[r2SCAN+rVV10] substrate-free HfO₂ film with a thickness of 2 cation layers, cut parallel to the (001) plane of the polar Pca21 crystal, P along [001], double-sided H₂O adsorption (2 per face) with 1 H⁺ removed at P+ and re-adsorbed at P−, all per 26 Å² cell (remark: not checked against measurements): distance between cation planes 1 and 2, counting from the positively polarised side = 2.500 Å
[r2SCAN on r2SCAN+rVV10 geometries] silicon (100) surface in the 2×1 reconstruction with one hydrogen atom bonded to each dimer atom, Sn atom (in C6H18N3Sn; bonded to 3 N, and to Si of the surface) of the adsorbed product of the step Si-H* + Sn(NMe2)4 → Si-Sn(NMe2)3* + HNMe2, at a coverage of 0.85/nm² (remark: the product may have lower forms): ground-state Bader charge of Sn = 1.60 e, Bader charge of Sn with the core hole (hole charge included) = 1.60 e, screening electrons gained by the adsorbate with the core hole (Bader count, which overstates charge transfer) = 0.54
[rev-vdW-DF2//r2SCAN+rVV10] amorphous Si3N4 with 4.3 NH2 and 4.3 NH per nm², reaction N-H* + Ru(EtCp)2 → N-Ru(EtCp)* + EtCpH (Ru(EtCp)2 = bis(ethylcyclopentadienyl)ruthenium) at a full inhibitor layer of pivalic acid (bound by tBuCOOH + NH2* → C5H9O2* + NH3; 3.4 per nm²), 1.16 nm² cell (remark: not checked against measurements; a structure isn't fully relaxed; from a constrained structure, not a true saddle; its edge-sharing tetrahedra may be unusually reactive; one patch of a glass that a learned potential made; the slab has a lower form): apparent barrier (transition state vs. separated reactants) = 9.30 eV, activation barrier from the adsorbed state = 9.88 eV, change in transition-state energy on inhibition, inhibited minus uninhibited, most favourable site on each surface = 7.68 eV
[HSE06 ΔSCF on r2SCAN geometries] Ga₂O₃ in the amorphous phase, Ga atom (with a share of the trapped electrons; neighbours O at 1.87, 1.88 and 1.95 Å; nearest metal Ga at 2.44 Å; 1.71 Å from the defect) at an O vacancy holding one H (charge -1; as H on metal; the missing O was bonded to 3 Ga; nearest metals Ga at 1.5 Å, Ga at 1.7 Å, Ga at 2.2 Å, Ga at 2.9 Å and Ga at 3.4 Å) (remark: not checked against measurements; a learned potential made the glass; metals trap two of the electrons, and in HSE06 such forms are almost never as stable as charge +1; includes a lasting rearrangement of the glass; without the cell's charged background, about 0.2 eV higher per unit of positive charge): Ga 2p core-level shift (CLS) from the mean Ga binding energy in the pristine film = -0.55 eV